formula, space group, system, functional, remark, result
Ga2Mn4TaV, "I4/mmm, tetragonal", -, PBEsol+SOC, doubtful: the result may owe much to the strain of another method's geometry, net magnetization 0.59 μB/atom
BrCl2Cs, "R-3m, rhombohedral", -, GGA-PBEsol, -, "min. optical phonon freq. at Γ (imag. as negative) 55.18 cm-1; relative permittivity ε_r (electronic contribution, averaged over directions) 3.443; directionally averaged long-wavelength refractive index 1.856; optical birefringence (extraordinary minus ordinary) 0.569"
Cu2ZnGeS3Te, Cm, +4.5% shear strain between [001] and [010], N12, -, theoretical electronic band gap 0.40 eV
W3SiGe5, C2, -, r²SCAN, -, E_form 0.16 eV atom⁻¹
Ag2S4SiZn, "I-4, tetragonal", uniaxially strained by +0.8% along [110], r²SCAN, -, min. optical phonon freq. at Γ (imag. as negative) 31.33 cm-1
Ta2Nb2Pt, Cm, -, PET-OMat-S (machine-learned potential), -, isotropic aggregate V_S 2.044 km s⁻¹; elastic Debye temperature θ_D 263.5 K
Hf2RuN, Immm, -, GGA-PBEsol, -, mean atomic volume 15.2 Å^3/atom
CoIrNbRu, "Pmmm, orthorhombic", ε_biax = +1.6% in the (001) plane, HSE, without LO-TO splitting, highest-frequency Γ mode without LO–TO splitting 222 cm-1
GaRuSr2, "R3m, rhombohedral", -, r²SCAN, -, min. optical phonon freq. at Γ (imag. as negative) 71.31 cm-1
Hf3Rh2Ta, "P4/mmm, tetragonal", -, HSE, -, mean density of states in a window of roughly ±0.2 eV centred on E_F 0.584 states/eV per atom
Br2I2La3O4Y, "I4mm, tetragonal", -, LDA, -, E_form -3.27 eV atom⁻¹
Cr2F2OSe2Sr2, "I4/mmm, tetragonal", at 12 gigapascals, PBEsol+DMFT, -, largest long-lived d-shell local moment in the paramagnetic state 3.797 μB; largest instantaneous d-shell magnetic moment 3.877 μB
O12TeY6, "R-3, rhombohedral", -, G0W0+BSE, -, E_b^exc of the direct-exciton ground state 0.614 eV; BSE refractive index at 589 nm 1.991
ordered InAs0.4Sb0.6, "R3m, rhombohedral", -, GGA-PBEsol, -, E_form -0.10 eV atom⁻¹
Ag2BaS2SiTe2, "C2, monoclinic", -, WC, -, effective mass of electrons 0.20 mₑ
Au2In3Sb, "R3m, rhombohedral", -, TPSS, doubtful: it includes the strain energy of another functional's geometry, E_form -0.11 eV atom⁻¹